the HfSn2S4(40-1) surface in C2/m was studied in r²SCAN+rVV10, where its surface energy equals 0.22 J/m².

the NaNiIO6(0001) surface in P312 (no spin) was studied in r²SCAN+U (remark: may be polar), where its surface energy equals 0.91 J/m².

The (101) surface of Rb3ReO5 in P212121 was studied in r2SCAN, where its surface energy equals 0.23 J/m².

Within r2SCAN, the Ca2HfO4(010) surface in Pbam is found to have a surface energy of 1.33 J/m².

Within r²SCAN+U, the MgMnTi2O6(10-17) surface in R3 is found to have a surface energy of 1.10 J/m².

the ErIrBe4(331) surface in F-43m was studied in r2SCAN (remark: may be polar), where its surface energy equals 2.12 J/m².

Within r2SCAN, the (100) surface of Rb2Sn2O3 in I213 is found to have a surface energy of 0.47 J/m².

The (103) surface of SrCu2Si2 in I4/mmm was studied in r2SCAN, where its surface energy equals 1.00 J/m².